{"compound": "ScSbO4", "space_group": "P21/c", "method": "Boltzmann equation in r2SCAN", "fractional contribution of intermode tunnelling to κph at T = 300 K from the phonon Boltzmann equation in r2SCAN [%]": 1.51, "anisotropy factor κ_lat(max)/κ_lat(min) at T = 300 K from the BTE with the r2SCAN meta-GGA": 1.20, "lowest directional κL at 300 K (r2SCAN, phonon BTE) [W/m-K]": 20.43, "average phonon broadening relative to mode frequency at 300 K from the BTE with the r2SCAN functional [%]": 1.06, "r2SCAN direction-averaged lattice thermal conductivity κL at 300 K [W/m-K]": 21.8}
{"compound": "tin arsenide Sn₃As₄", "space_group": "P-43m", "method": "HSE06", "calculated Eg (direct) [eV]": 1.20}
{"compound": "ZnHf2S4", "space_group": "P-3m1", "method": "r²SCAN", "K0 [GPa]": 56}
{"compound": "thallium indium telluride TlIn₃Te₃", "space_group": "Pnnm", "method": "r2SCAN+rVV10", "V/N [Å^3/atom]": 32.6}
{"compound": "Ti₃N₂Se", "space_group": "P6₃/mmc", "method": "r²SCAN", "calculated density [g/cm^3]": 5.89, "energy above the convex hull of competing phases [meV/atom]": 139, "E_coh [eV/atom]": 5.96, "D(EF) [per eV per atom]": 0.59}
{"compound": "intermetallic RaBa", "space_group": "Cmcm", "method": "r²SCAN", "net magnetization [Bohr magnetons per atom]": 0.00}
{"compound": "BaSr₃In₆Ga₂Ge₁₅", "space_group": "R3", "system": "temperature: 300", "method": "Boltzmann equation in r2SCAN", "average lattice thermal conductivity at 300 K from the Boltzmann transport equation with r2SCAN [W/m-K]": 0.40, "lowest directional κL at 300 K (r2SCAN, phonon BTE) [W/m-K]": 0.40, "anisotropy factor κ_lat(max)/κ_lat(min) at T = 300 K from the BTE with the r2SCAN meta-GGA": 1.01, "average phonon broadening relative to mode frequency at 300 K from the BTE with the r2SCAN functional [%]": 3.88, "fractional contribution of intermode tunnelling to κph at T = 300 K from the phonon Boltzmann equation in r2SCAN [%]": 50.33}
{"compound": "RbGe₃As₃", "space_group": "Pnma", "system": "temperature: 300", "method": "r²SCAN", "phonon thermal conductivity along the c axis at 300 K from r2SCAN Boltzmann transport calculations [W/m-K]": 0.44}
{"compound": "nickel chromium oxide NiCr₂O₇", "space_group": "Pnma", "method": "r2SCAN+U", "calculated density [g/cm^3]": 2.81, "energy above the convex hull of competing phases [meV/atom]": 21}
{"compound": "(01-13)-oriented intermetallic Rb₃Au₃Zn₄ surface", "space_group": "P-3m1", "method": "LDA", "electron work function [eV]": 2.91}
{"compound": "Sr₂AgCu₂V₃O₁₂", "space_group": "I4₁/a", "method": "r2SCAN+U", "remark": "the magnetic order is undecided", "net magnetization [Bohr magnetons per atom]": 0.00}
{"compound": "alpha-NaVO₃", "method": "DD-r2SCANH", "DD-r2SCANH minimum direct gap minus fundamental gap [eV]": 0.04}
{"compound": "Y₂O₂Se", "space_group": "P-3m1", "method": "r2SCAN+rVV10", "calculated density [g/cm^3]": 5.59, "energy above the convex hull of competing phases [meV/atom]": -96, "E_coh [eV/atom]": 6.89}
{"compound": "intermetallic NiCuGa₄", "space_group": "P4/mmm", "method": "r²SCAN", "net magnetization [Bohr magnetons per atom]": 0.00}
{"compound": "Be₅Si₂N₆", "space_group": "Pmm2", "method": "r²SCAN", "formation energy per atom [eV/atom]": -1.29}
{"compound": "intermetallic Ag₂HgZn₂", "space_group": "I4/mmm", "method": "r2SCAN+rVV10", "a-axis plasma frequency [eV]": 8.71, "plasma frequency along the b axis [eV]": 8.71, "unscreened plasma frequency along c [eV]": 8.10, "largest principal plasma frequency [eV]": 8.71}
{"compound": "Ra2TiO4", "space_group": "P21/c", "method": "r²SCAN", "formation energy per atom [eV/atom]": -3.19}
{"compound": "sodium copper zirconium oxide Na₂CuZrO₄", "space_group": "C2/m", "method": "r2SCAN+U, with HSE06's ε∞", "top of the phonon spectrum at Γ with the LO–TO correction applied [1/cm]": 644, "birefringence in the static limit": 1.85}
{"compound": "HfTi₄B₄C₃", "space_group": "P-3m1", "method": "phonons alone in r2SCAN, at 300 K", "r2SCAN electron mean free path at 300 K [nm]": 29.0}
{"compound": "intermetallic Na₂SnBi", "space_group": "P4/mmm", "method": "r2SCAN+rVV10", "width of the transparency window above the lowest plasmon [eV]": 0.04, "bandwidth of hyperbolic dispersion [eV]": 1.26, "chroma √(a*² + b*²)": 3, "L*": 87, "redness (a*)": 0.00, "CIELAB yellow-blue coordinate b*": -3}
{"compound": "gallium aluminum selenide Ga₃Al₇Se₁₅", "space_group": "Cc", "method": "r²SCAN", "calculated density [g/cm^3]": 4.15, "E_coh [eV/atom]": 3.77}
{"compound": "Be4Sc2CO2N2", "space_group": "I4/mmm", "method": "r²SCAN", "formation energy per atom [eV/atom]": -1.79}
{"compound": "LiMgIn3As4", "space_group": "P-4m2", "system": "(114) surface", "method": "r2SCAN+rVV10", "ionization potential [eV]": 4.99}
{"compound": "Cu2PuO4", "space_group": "I41/a", "method": "r2SCAN+U with the gap of HSE06, with independent particles", "film extinction coefficient at 193 nm": 0.87, "Re(ñ) of the film at 193 nm": 2.01}